{"compound": "deposition of solid Mo from gaseous MoO2I2 and SiH4 by MoO2I2 + 2 SiH4 → Mo + 2 SiO + 3 H2 + 2 HI, with all other species gaseous", "method": "RPBE//rev-vdW-DF2", "remark": "this method missed its lab check, putting depositions too far uphill", "reaction energy from total electronic energies [eV]": 3.54, "thermodynamic driving force as ΔG of reaction at 200 °C, each gas at 1 bar [eV]": 0.89, "thermodynamic driving force as ΔG of reaction at 300 °C, each gas at 1 bar [eV]": 0.39, "thermodynamic driving force as ΔG of reaction at 400 °C, each gas at 1 bar [eV]": -0.12}
{"compound": "reaction Ru(C6H6)(tmm)(g) + 10/3 HCHO(g) → Ru(s) + 5 C2H2(g) + 10/3 CO(g) + 13/3 H2(g)", "system": "tmm: trimethylenemethane", "method": "RPBE//rev-vdW-DF2", "remark": "this method missed its lab check, putting depositions too far uphill", "reaction energy from total electronic energies [eV]": 10.45, "thermodynamic driving force as ΔG of reaction at 200 °C, each gas at 1 bar [eV]": 3.33, "thermodynamic driving force as ΔG of reaction at 300 °C, each gas at 1 bar [eV]": 2.10, "thermodynamic driving force as ΔG of reaction at 400 °C, each gas at 1 bar [eV]": 0.85}
{"compound": "Rh deposition reaction RhH(CO)4 (g) + 9/2 O3 (g) → Rh (s) + 4 CO2 (g) + 9/2 O2 (g) + 1/2 H2O (g)", "method": "RPBE//rev-vdW-DF2", "remark": "this method missed its lab check, putting depositions too far uphill", "reaction energy from total electronic energies [eV]": -17.88, "thermodynamic driving force as ΔG of reaction at 200 °C, each gas at 1 bar [eV]": -19.59, "thermodynamic driving force as ΔG of reaction at 300 °C, each gas at 1 bar [eV]": -19.99, "thermodynamic driving force as ΔG of reaction at 400 °C, each gas at 1 bar [eV]": -20.37}
{"compound": "reaction Ir(CH2CHCH2)3(g) + 21/2 O2(g) → Ir(s) + 9 CO2(g) + 9/2 H2(g) + 3 H2O(g)", "method": "optB88-vdW//rev-vdW-DF2", "remark": "this method missed its lab check, putting depositions too far uphill", "reaction energy from total electronic energies [eV]": -43.92, "thermodynamic driving force as ΔG of reaction at 200 °C, each gas at 1 bar [eV]": -47.14, "thermodynamic driving force as ΔG of reaction at 300 °C, each gas at 1 bar [eV]": -47.70, "thermodynamic driving force as ΔG of reaction at 400 °C, each gas at 1 bar [eV]": -48.28}